AuPd3In in Cm was studied in LAK, where its D(E) averaged from about 0.4 eV below to about 0.4 eV above E_F equals 0.502 states/eV per atom.
a Li2PdO2(010) slab in Immm (thickness t = 5.7 Å) was studied in HSE06@PBE, where its calculated minimum direct band gap equals 3.286 eV.
Germanium at the nitrogen position in ScN in I4/mmm (doped with 6.25% germanium and biaxially strained by -3% in the (001) plane) was studied in PBE, where its calculated energy gap between occupied and unoccupied states equals 0.000 eV.
A two-dimensional crystal of HfSeTe in P3m1 (3 monolayers) was studied in PBE+D3(BJ) (remark: doubtful), where its workfunction equals 4.84 eV.